Simulation summary

## BaScSe2F in P4/mmm
DFT-r2SCAN results
conduction-band effective mass parallel to the ab plane: 0.27 m_e
electron m* (∥ c): 3.0 m_e

## ABW-type AlCsSiO4
DFT-r2SCAN results
me*[010]: 0.43 m_e
electron m* (∥ c): 0.44 m_e
effective mass of electrons along the crystallographic a axis: 0.46 m_e

## CaTl2F4 in I4/mmm
DFT-r2SCAN results
conduction-band effective mass parallel to the ab plane: 0.46 m_e
electron m* (∥ c): 1.0 m_e

## HgAgCs2F6 in I4/mmm
DFT-r2SCAN results
conduction-band effective mass parallel to the ab plane: 3.2 m_e
electron m* (∥ c): 5.8 m_e

## RaTe2 in C2/c
r2SCAN+rVV10 results
effective mass of electrons along the crystallographic a axis: 0.072 m_e
me*[010]: 0.29 m_e
electron effective mass perpendicular to the ab plane: 5.0 m_e

## C16H30N2O4 in C2
r2SCAN+rVV10 results
effective mass of electrons at an angle of 26° to [10−1]: 0.95 m_e
effective mass of electrons at an angle of 34° to [101]: 1.6 m_e
me*[010]: 3.2 m_e

## KAu(IO3)4 in P1
DFT-r2SCAN results
electron effective mass in a direction tilted 3 degrees from the c axis: 3.8 m_e
effective mass of electrons (12° from the normal to the a–c plane): 6.5 m_e
electron effective mass at 12° from the a axis: 38 m_e

## V2AmCr2La3O12 in P2
r2SCAN+U results
electron mass 11° off the ab-plane normal: 20 m_e

## RuLa7Br12 in R-3
r2SCAN+rVV10 results
conduction-band effective mass parallel to the ab plane: 9.8 m_e
electron m* (∥ c): 7.0 m_e

## PaLaSr2O6 in P2_1/c
DFT-r2SCAN results
electron effective mass at 17° from the a axis: 15 m_e
electron mass 17° off the ab-plane normal: 41 m_e

## Fr5BrF4 in C2/m
r2SCAN+rVV10 results
conduction-band effective mass along the [101] axis: 0.32 m_e
me*[010]: 0.34 m_e
effective mass of electrons at an angle of 14° to [10−1]: 0.35 m_e

## AmB2H8 in Fdd2
DFT-r2SCAN results
electron m* (∥ c): 0.41 m_e
effective mass of electrons along the crystallographic a axis: 0.50 m_e
me*[010]: 0.91 m_e

## Fe(AsF3)2(AsF6)2 in P21/c
r2SCAN+U+rVV10 results
electron mass 7° off the ab-plane normal: 3.5 m_e
me*[010]: 5.9 m_e
electron effective mass at 7° from the a axis: 7.5 m_e

## C2H7MnO8P in P21/c
r2SCAN+U+rVV10 results
effective mass of electrons at an angle of 21° to [101]: 6.8 m_e
me*[010]: 24 m_e
effective mass of electrons at an angle of 3° to [10−1]: 25 m_e

## NaRb2BAs2 in C2/m
r2SCAN+rVV10 results
effective electron mass along a*: 0.46 m_e
me*[010]: 0.60 m_e
electron m* (∥ c): 0.87 m_e

## CuZn2WO6 in P21/c
DFT-r2SCAN results
effective mass of electrons along the crystallographic a axis: 2.8 m_e
me*[010]: 3.0 m_e
electron effective mass perpendicular to the ab plane: 49 m_e

## chromatite (calcium chromate(VI))
DFT-r2SCAN results
conduction-band effective mass parallel to the ab plane: 1.5 m_e
electron m* (∥ c): 1.4 m_e

## OsRbH2Cl8 in P-1
r2SCAN+rVV10 results
effective mass of electrons at an angle of 22° to [10−1]: 47 m_e
effective mass of electrons at an angle of 7° to [01−1]: 48 m_e

## NbBr4 (niobium(IV) bromide) in C2/m
r2SCAN+rVV10 results
electron mass 22° off the ab-plane normal: 1.5 m_e
me*[010]: 1.9 m_e
effective mass of electrons at an angle of 2° to [10−1]: 4.0 m_e

## NbBaO2N in P4mm
DFT-r2SCAN results
conduction-band effective mass parallel to the ab plane: 0.40 m_e
electron m* (∥ c): 9.4 m_e

## vendidaite (Al2(SO4)(OH)3Cl·6H2O)
r2SCAN+rVV10 results
me*[010]: 0.50 m_e
electron effective mass in a direction tilted 7 degrees from the c axis: 0.51 m_e
me* (7° from a*): 0.52 m_e

## BeYCsTe3 in Cmcm
r2SCAN+rVV10 results
effective mass of electrons along the crystallographic a axis: 0.24 m_e
electron m* (∥ c): 1.2 m_e
me*[010]: 1.7 m_e

## C26H18Cl6N2O2 in P-1
r2SCAN+rVV10 results
effective mass of electrons at an angle of 19° to [10−1]: 18 m_e

## KLi2(OH)3 in P21/m
r2SCAN+rVV10 results
me* (25° from a*): 0.53 m_e
electron effective mass in a direction tilted 25 degrees from the c axis: 0.55 m_e
me*[010]: 0.57 m_e